{"formula": "Sn2ZrHfAs2", "sg": "P4mm", "xc": "GGA-PBEsol", "remark": "without LO-TO splitting", "maximum zone-center phonon frequency (no LO-TO splitting) [1/cm]": 232}
{"formula": "rock-salt RaSe", "sg": "Fm-3m", "xc": "r²SCAN", "remark": "without LO-TO splitting", "maximum zone-center phonon frequency (no LO-TO splitting) [1/cm]": 94}
{"formula": "BiCoS4", "sg": "C2/m", "xc": "vdW-DF2", "remark": "without LO-TO splitting", "maximum zone-center phonon frequency (no LO-TO splitting) [1/cm]": 280}
{"formula": "MgSe2", "sg": "R-3m", "xc": "HSE", "remark": "without LO-TO splitting", "maximum zone-center phonon frequency (no LO-TO splitting) [1/cm]": 298}